With r2SCAN+D3(BJ), we obtain for SnCdO2 [Pmm2] a computed smallest direct gap of 0.523 eV.

Calculations on a freestanding sheet of FeScCl6 (in-plane ε_xx = ε_yy = +1%) with PW91 yield a computed band gap of 0.8 eV.

Calculations on SnMgO2 [P4mm] with DFT (LDA) yield a computed band gap of 1.5 eV.

With DFT-PBEsol, we obtain for ordered Na0.5Li0.5NbO3 [R3] a volume of 11 Å³/atom.

With BLYP, we obtain for ordered GaP0.8As0.2 [R3m] a hole mass (harmonic mean over directions) of 0.201 m_e.

With MACE-MPA-0 (machine-learned potential), we obtain for ordered K0.5Li0.5NbS3 [R32] a volume of 22 Å³/atom.

Calculations on Ba2ZrRuO6 [Fm-3m] with SCAN yield a density of states within about 0.2 eV of the Fermi level of 0.715 states/eV per atom and a largest spin moment on one atom of 0.000 μB.

With SCAN, we obtain for ordered Hf0.5Zr0.5Si0.75Ge0.25 [Pm] a density of states within about 0.2 eV of the Fermi level of 0.245 states/eV per atom.